First-principles data

compound  space group  system  functional  remark  result  experimental value
hexagonal CdMoN2  P6_3mc  -  WC  -  density of states within about 0.2 eV of the Fermi energy 0.154 states/eV per atom  -
cubic Hf4O  Pm-3m  -  N12-SX  -  density of states within about 0.2 eV of the Fermi energy 0.409 states/eV per atom  -
tetragonal Rh4Cu2In2BC  I4/mmm  [110], [001] shear strain component = +6.75%  mBEEF  -  density of states within about 0.2 eV of the Fermi energy 0.299 states/eV per atom  -
orthorhombic TiVGe2  Pmm2  biaxially strained by +1.5% in the (100) plane  DFT-PBEsol  -  density of states within about 0.2 eV of the Fermi energy 0.622 states/eV per atom; average Fermi velocity 4.158 10⁵ m/s; E_strained − E_unstrained 4.164 meV per atom; average in-plane normal stress (+ tensile, − compressive) 3.276 GPa  -
Pt2PdSe6  P-31m  +1.5% shear strain between [11-20] and [1-100]  rVV10  -  density of states within about 0.2 eV of the Fermi energy 0.284 states/eV per atom; E_strained − E_unstrained 0.715 meV per atom; σ_shear 0.707 GPa  -
hexagonal CaPt6B2  P6/mmm  -  r²SCAN+SOC  -  density of states within about 0.2 eV of the Fermi energy 0.291 states/eV per atom  -
V5Mn4Cu  P4/mmm  -  v2-sregTM  -  density of states within about 0.2 eV of the Fermi energy 0.545 states/eV per atom  -
tetragonal TaZnAl2  I4/mmm  -  DFT (LDA)  -  density of states within about 0.2 eV of the Fermi energy 0.411 states/eV per atom; average Fermi velocity 4.693 10⁵ m/s  -
hexagonal Hf4ZnGaN2  P-6m2  -  DFT-r2SCAN  -  density of states within about 0.2 eV of the Fermi energy 0.292 states/eV per atom  -
cubic CrRu3  Pm-3m  -  GW (G₀W₀@PBE)  -  density of states within about 0.2 eV of the Fermi energy 0.904 states/eV per atom; average Fermi velocity 4.383 10⁵ m/s  -
AgCu2Al4  Cmmm  on the lattice of RhCu2Al4  DFT-r2SCAN  -  density of states within about 0.2 eV of the Fermi energy 0.244 states/eV per atom  -
orthorhombic Ba3Fe2O5  Immm  -  DFT-PBEsol  -  density of states within about 0.2 eV of the Fermi energy 0.533 states/eV per atom; near-EF spin polarization -70.17 %; largest single-site spin moment (m_max) 2.483 Bohr magnetons  -
rhombohedral Pd2AuSn4  R-3m  at p = 2.5 GPa  LAK  -  density of states within about 0.2 eV of the Fermi energy 0.318 states/eV per atom  -
FePd  Pmma  -  DFT (LDA)  -  density of states within about 0.2 eV of the Fermi energy 0.831 states/eV per atom; average Fermi velocity 3.186 10⁵ m/s; near-EF spin polarization -66.59 %; largest single-site spin moment (m_max) 2.702 Bohr magnetons; magnetocrystalline anisotropy energy (MAE, easy axis positive) 0.028 meV per atom; E_MCA/V (easy axis positive) 0.351 MJ/m³  FePd (CuAuI type, P4/mmm): ordered moment = 2.85 μB (for Fe); FePd (L1_0): magnetic anisotropy constant = 1.8 MJ/m³ (298 K, uniaxial constant Ku)
hexagonal Y2AlBN4  P-6m2  at the lattice parameters of In2AlBN4  DFT-r2SCAN  -  density of states within about 0.2 eV of the Fermi energy 0.473 states/eV per atom  -
Ir3Ag4Cu  P2/m  on the lattice of Co3Ag4Cu  MS1  -  density of states within about 0.2 eV of the Fermi energy 1.017 states/eV per atom  -
cubic yttrium hexaboride (YB6)  Pm-3m  uniaxially strained by +3% along [111], zero transverse strain  mBEEF  -  density of states within about 0.2 eV of the Fermi energy 0.120 states/eV per atom; E_strained − E_unstrained 5.702 meV per atom; stress along the uniaxial loading direction (positive for tension) 6.354 GPa  -
trigonal TiMoReTe6  P3m1  -  r²SCAN+rVV10  doubtful  density of states within about 0.2 eV of the Fermi energy 0.364 states/eV per atom  -
Co6AlGa  P4/mmm  -  rMS-RPBEl  -  density of states within about 0.2 eV of the Fermi energy 0.741 states/eV per atom; near-EF spin polarization -53.71 %; largest single-site spin moment (m_max) 1.676 Bohr magnetons  -
PdPt2NiGe2  P3m1  +3% uniaxial strain along [1-100], other dimensions held  DFT-PBEsol  -  density of states within about 0.2 eV of the Fermi energy 0.424 states/eV per atom; E_strained − E_unstrained 10.36 meV per atom; stress along the uniaxial loading direction (positive for tension) 7.337 GPa  -
tetragonal Al3NbMo4  P4/mmm  biaxially strained by -1% in the (100) plane  DFT-PBEsol  -  density of states within about 0.2 eV of the Fermi energy 0.617 states/eV per atom; E_strained − E_unstrained 4.358 meV per atom; average in-plane normal stress (+ tensile, − compressive) -4.342 GPa  -
NiRhAl4  P3m1  -  DFT (LDA)  doubtful  density of states within about 0.2 eV of the Fermi energy 0.436 states/eV per atom  -
NbPd2  Immm  +1% uniaxial strain along [100]  MGGAC  -  density of states within about 0.2 eV of the Fermi energy 0.593 states/eV per atom; average Fermi velocity 5.509 10⁵ m/s  -
TaPd6Al  P4/mmm  +1% uniaxial strain along [001]  DFT-r2SCAN  -  density of states within about 0.2 eV of the Fermi energy 0.135 states/eV per atom; E_strained − E_unstrained 0.857 meV per atom; stress along the uniaxial loading direction (positive for tension) 1.885 GPa  -
tetragonal Fe6Sc2N  P4/mmm  -  DFT-PBEsol  -  density of states within about 0.2 eV of the Fermi energy 0.765 states/eV per atom; near-EF spin polarization -37.09 %; largest single-site spin moment (m_max) 2.004 Bohr magnetons; magnetocrystalline anisotropy energy (MAE, easy axis positive) 0.000 meV per atom; E_MCA/V (easy axis positive) -0.002 MJ/m³; orbital moment of the most magnetic element 0.048 Bohr magnetons  -
rhombohedral In3Se4  R-3m  -3.6% uniaxial strain parallel to [1-100]  r²SCAN+D4+SOC  -  density of states within about 0.2 eV of the Fermi energy 0.158 states/eV per atom  -
rhombohedral Mg2In3  R-3m  biaxially strained by -4.5% in the (11-20) plane  WC  -  density of states within about 0.2 eV of the Fermi energy 0.356 states/eV per atom  -
Ir3Ni  P4/mmm  -  LDA+SOC  -  density of states within about 0.2 eV of the Fermi energy 1.149 states/eV per atom  -
rhombohedral Co3Ge2Te2  R-3m  -  DFT (LDA)  -  density of states within about 0.2 eV of the Fermi energy 1.101 states/eV per atom; largest single-site spin moment (m_max) 0.010 Bohr magnetons  -
trigonal Ag2SnSTe2  P3m1  at the lattice parameters of In2SnSTe2  LDA (VWN)  -  density of states within about 0.2 eV of the Fermi energy 0.770 states/eV per atom  -
tetragonal La3SnO2  I4/mmm  -  DFT-PBEsol  -  density of states within about 0.2 eV of the Fermi energy 0.404 states/eV per atom  -
tetragonal Rb2TaBr2I4  I4/mmm  -  DFT-r2SCAN  doubtful: a missing or small moment may come from starting with too little spin, or none  density of states within about 0.2 eV of the Fermi energy 0.762 states/eV per atom  -